DFT results

When a thermal ALD recipe for RuAl that doses ruthenium 2,4-pentanedionate (Ru(acac)3), Al(CH3)3 and H2 in that order onto the Al-terminated RuAl(100) substrate (doses: 10 Pa for 2 s then 100 Pa for 10 s then 100 Pa for 10 s, with 5 s purges, acac: acetylacetonate) is calculated with a mean-field microkinetic model on RPBE//rev-vdW-DF2 (worse than guessing on published processes) (remark: this model missed its lab check; the model has no sink for the precursor's carbon, so any that stays limits growth; saturation is unsure, as dense layers rebuild the surface; no growth of RuAl, with solid C favoured; that may be false, as this functional puts deposition too far uphill; not yet steady), the net Al growth per cycle (200 °C) is 0.00 atoms/nm² and the net Ru growth per cycle (200 °C) is 0.00 atoms/nm².
When thermal ALD of Al3Ta on Al-terminated Al3Ta(110) from Ta(N(CH3)2)5, then AlI3, then H2 (doses: 10 Pa for 2 s then 100 Pa for 10 s then 100 Pa for 10 s, with 5 s purges) is calculated with a mean-field microkinetic model on r2SCAN+rVV10//rev-vdW-DF2 (worse than guessing on published processes) (remark: this model missed its lab check; the model has no sink for the precursor's carbon, so any that stays limits growth; saturation is unsure, as dense layers rebuild the surface; no growth of Al3Ta, with solid TaC favoured; that may be false, as this functional puts deposition too far uphill), the net Al growth per cycle (100 °C) is 0.00 atoms/nm² and the net Ta growth per cycle (100 °C) is 0.00 atoms/nm².
We ran a mean-field microkinetic model on optB88-vdW//rev-vdW-DF2 (worse than guessing on published processes) on thermal ALD of NiAl on Al/Ni-terminated NiAl(110) from Ni(EtCp)2, then Al(CH3)3, then H2 (doses: 10 Pa for 2 s then 100 Pa for 10 s then 100 Pa for 10 s, with 5 s purges) (remark: this model missed its lab check; growth from the precursor alone may be false; the model has no sink for the precursor's carbon, so any that stays limits growth; no growth of NiAl, with solid C favoured; that may be false, as this functional puts deposition too far uphill; not yet steady) and found that its net Al growth per cycle (200 °C) is 0.031 atoms/nm² and its net Ni growth per cycle (200 °C) is 0.019 atoms/nm².
We ran a mean-field microkinetic model on RPBE//rev-vdW-DF2 (worse than guessing on published processes) on thermal ALD of IrAl on Al/Ir-terminated IrAl(110) from Ir(C2H4)2Cp, then Al(CH3)2Cl, then H2 (doses: 10 Pa for 2 s then 100 Pa for 10 s then 100 Pa for 10 s, with 5 s purges) (remark: this model missed its lab check; the model has no sink for the precursor's carbon, so any that stays limits growth; no growth of IrAl, with solid C favoured; that may be false, as this functional puts deposition too far uphill; not yet steady) and found that its net Al growth per cycle (300 °C) is 0.0057 atoms/nm² and its net Ir growth per cycle (300 °C) is 0.00 atoms/nm².
When thermal ALD of Al3Ti on Al-terminated Al3Ti(110) from Ti(N(CH3)2)2Cl2, then AlCl3, then H2 (doses: 10 Pa for 2 s then 100 Pa for 10 s then 100 Pa for 10 s, with 5 s purges) is calculated with a mean-field microkinetic model on r2SCAN+rVV10//rev-vdW-DF2 (worse than guessing on published processes) (remark: this model missed its lab check; growth from the precursor alone may be false; the model has no sink for the precursor's carbon, so any that stays limits growth; saturation is unsure, as dense layers rebuild the surface; no growth of Al3Ti, with solid TiC favoured; that may be false, as this functional puts deposition too far uphill; not yet steady), the net Al growth per cycle (300 °C) is 0.0088 atoms/nm² and the net Ti growth per cycle (300 °C) is 0.00 atoms/nm².
When thermal CoAl ALD (substrate: Al/Co-terminated CoAl(110), pulse sequence: CoCl2, Al(N(CH3)2)3, H2) (doses: 10 Pa for 2 s then 100 Pa for 10 s then 100 Pa for 10 s, with 5 s purges) is calculated with a mean-field microkinetic model on RPBE//rev-vdW-DF2 (worse than guessing on published processes) (remark: this model missed its lab check; growth from the precursor alone may be false; no growth of CoAl; that may be false, as this functional puts deposition too far uphill), the net Al growth per cycle (100 °C) is 0.00 atoms/nm² and the net Co growth per cycle (100 °C) is 0.00 atoms/nm².
When thermal ALD of TiAl on Al-terminated γ-TiAl(110) from TiCl4, then AlH3(N(CH3)3) (doses: 10 Pa for 2 s then 100 Pa for 10 s, with 5 s purges) is calculated with a mean-field microkinetic model on RPBE//rev-vdW-DF2 (worse than guessing on published processes) (remark: this model missed its lab check; some by-products' volatility is assumed; saturation is unsure, as dense layers rebuild the surface; etching, with solid TiH2 favoured; that may be false, as this functional puts deposition too far uphill; etching may be this functional's error), the net Al growth per cycle (200 °C) is -3.0 atoms/nm² and the net Ti growth per cycle (200 °C) is -3.0 atoms/nm².
When thermal ALD of RhAl on Al/Rh-terminated RhAl(110) from RhCp(CO)2, then Al(CH3)3, then H2 (doses: 10 Pa for 2 s then 100 Pa for 10 s then 100 Pa for 10 s, with 5 s purges) is calculated with a mean-field microkinetic model on optB88-vdW//rev-vdW-DF2 (worse than guessing on published processes) (remark: this model missed its lab check; the model has no sink for the precursor's carbon, so any that stays limits growth; self-limited growth, off the film's composition, with solid C favoured), the net Al growth per cycle (200 °C) is 1.1 atoms/nm² and the net Rh growth per cycle (200 °C) is 4.1 atoms/nm².